DFT results

Formula & Symmetry & Case & Functional & Result \\
\hline
Mg3MnTe4 & P-4m2 & neutral Mg interstitial, 32-atom cell & r²SCANh & calculated max. energy gap near E$_F$ 1.679 eV; calculated E$_{gap}$ (HOMO-LUMO) 0.903 eV; total spin magnetic moment of the cell 0.000 μB; largest local spin magnetic moment μ$_{spin}$ 4.386 μB \\
CoICl & - & two-dimensional structure & DFT-PBE & DOS within ~0.4 eV of E$_F$ 0.826 states/eV per atom; spin polarisation near the Fermi level -7.96 %; largest local spin magnetic moment μ$_{spin}$ 2.235 μB \\